Simulation summary

formula, system, theory, remark, adsorption energy penalty vs. the clean surface (positive = weaker binding) [eV]
CH2CH2OH on C6H6-precovered Mo(110) (1.7 C6H6/nm²), 1.75 nm² surface supercell, optB88-vdW//rev-vdW-DF2, the same calculation in rev-vdW-DF2 missed its lab check on clean surfaces; the clean surface was searched harder than the layer; the clean surface's cell may differ in width, 0.18
atomic O on acac-precovered Ru(10-15) (1.8 acac/nm²), "1.69 nm² cell, acac: acetylacetonate", optB88-vdW//rev-vdW-DF2, the same calculation in rev-vdW-DF2 missed its lab check on clean surfaces; the clean surface's cell may differ in width, -0.19
O2 on Cl-precovered Rh(211) (5.6 Cl/nm²), 1.07 nm² surface supercell, optB88-vdW//rev-vdW-DF2, the same calculation in rev-vdW-DF2 missed its lab check on clean surfaces; an adsorbed state may be short-lived; it may split as it lands, 1.16
SiH4 adsorbed on the Si-terminated (10-12) face of TaSi2 after preadsorption of 7.9 CH3 species per nm², 1.53 nm² surface supercell, optB88-vdW//rev-vdW-DF2, "the same calculation in rev-vdW-DF2 missed its lab check on clean surfaces; the surface itself rearranges; the layer rearranges into a higher form than its reference, and a lower one may exist; it may split as it lands; an adsorbed state may be short-lived; the layer has a lower arrangement that the search missed", -0.03
SiH3CH3 on the Si-terminated tetragonal MoSi2(112) surface at an initial O coverage of 12.1 atoms/nm², 1.24 nm² surface supercell, RPBE//rev-vdW-DF2, the same calculation in rev-vdW-DF2 missed its lab check on clean surfaces; the surface itself rearranges; the layer has a lower arrangement that the search missed; may include a further rebuilding of the surface; it binds differently on the clean surface, -0.20
Co(CO)3(NO) on Co/Si-terminated CoSi(100) in the presence of preadsorbed hydrogen (12.8 × 10¹⁴ atoms/cm²), 1.17 nm² surface supercell, RPBE//rev-vdW-DF2, "the same calculation in rev-vdW-DF2 missed its lab check on clean surfaces; the layer rearranges into a higher form than its reference, and a lower one may exist; an adsorbed state may be short-lived; it may split as it lands; a pose with a barely broken bond is lower", 1.64
BH2 on acac-precovered Ir(211) (1.6 acac/nm²), "1.82 nm² cell, acac: acetylacetonate", RPBE//rev-vdW-DF2, the same calculation in rev-vdW-DF2 missed its lab check on clean surfaces; the layer rearranges into a lower form than its reference; an adsorbed state may be short-lived; the search may have missed a lower arrangement of the layer; the clean surface's cell may differ in width, 0.12
Ni(CH2CHCH2)(CH2CCH2) adsorbed on Ni-terminated δ-Ni2Si(100) (axes b < a < c) precovered with 8.6 SiCl per nm², 1.05 nm² cell, RPBE//rev-vdW-DF2, the same calculation in rev-vdW-DF2 missed its lab check on clean surfaces; the surface itself rearranges; the layer rearranges into a lower form than its reference; an adsorbed state may be short-lived; it binds differently on the clean surface, 3.03
SiH2I2 adsorbed on the Si-terminated (10-12) face of NbSi2 after preadsorption of 7.8 CH3 species per nm², 1.53 nm² surface supercell, rev-vdW-DF2, this method missed its lab check on clean surfaces; the surface itself rearranges; an adsorbed state may be short-lived; it may split as it lands; an adsorbate has partly split; may include a further rebuilding of the surface; it binds differently on the clean surface, 1.18
SiHI2 on Si-terminated MnP-type RhSi(011) (cell axes b < a < c) pre-covered with 8.8 Cl/nm², 1.58 nm² surface supercell, optB88-vdW//rev-vdW-DF2, the same calculation in rev-vdW-DF2 missed its lab check on clean surfaces; an adsorbed state may be short-lived, 0.73
CH3 on Al/Ni-terminated NiAl(110) + 2.4 dmap/nm² precoverage, "1.64 nm² cell, dmap: 1-dimethylamino-2-propoxide", RPBE//rev-vdW-DF2, the same calculation in rev-vdW-DF2 missed its lab check on clean surfaces; the layer rearranges into a lower form than its reference; the clean surface's cell may differ in width, 0.38
Al(CH3)2* on Al-terminated θ-CuAl2(001) with 2.2 hfac/nm², "1.83 nm² cell, hfac: hexafluoroacetylacetonate", RPBE//rev-vdW-DF2, the same calculation in rev-vdW-DF2 missed its lab check on clean surfaces; the layer rearranges into a lower form than its reference; the layer has a lower arrangement that the search missed; the search may have missed a lower arrangement of the layer; the clean surface's cell may differ in width, 0.48
"Ni(CO)4 adsorbed on the N(CH3)2-precovered (2.6 nm⁻²), Ni/Si-terminated NiSi(111) surface", 1.16 nm² surface supercell, r2SCAN+rVV10//rev-vdW-DF2, the same calculation in rev-vdW-DF2 missed its lab check on clean surfaces; an adsorbed state may be short-lived; it binds differently on the clean surface, 1.09
SiH3SiH2 adsorbed on the Si-terminated (111) face of CoSi2 after preadsorption of 1.8 PF3 species per nm², 1.12 nm² surface supercell, RPBE//rev-vdW-DF2, the same calculation in rev-vdW-DF2 missed its lab check on clean surfaces; an adsorbed state may be short-lived; a bond is so stretched that an adsorbate may be little more than its pieces, 0.37
SiH3SiH2SiH2 adsorbed on Si-terminated NiSi2(111) precovered with 8.7 Cl per nm², 1.15 nm² surface supercell, optB88-vdW//rev-vdW-DF2, "the same calculation in rev-vdW-DF2 missed its lab check on clean surfaces; the surface itself rearranges; the layer rearranges into a higher form than its reference, and a lower one may exist; an adsorbed state may be short-lived", 1.38
Si2Cl6 adsorbed on Si-terminated Mo3Si(110) with 8.9 × 10¹⁴ atoms/cm² of predeposited Si, 1.35 nm² surface supercell, rev-vdW-DF2, this method missed its lab check on clean surfaces; it binds differently on the clean surface, 0.05